| Crystal | Space group | Method | Result |
|---|---|---|---|
| CsMgAuS2 | Cmme, no. 67 | r²SCAN+rVV10 | heat of formation -1.22 eV/atom |
| BaSrCuS3 | Cmcm, no. 63 | r²SCAN+rVV10 | C44 2.9 GPa; C55 26.4 GPa; C66 30.1 GPa |
| Fe4Ir2GaGe | P-4m2, no. 115 | r²SCAN | modulus of the Ir atomic spin moment with SO coupling 0.34 Bohr magnetons; total spin moment (SOC included) 11.14 μB per formula unit |
| arsenopyrite iron arsenic sulfide | - | r²SCAN | energy separation ΔE to the next valence band 0.00 eV |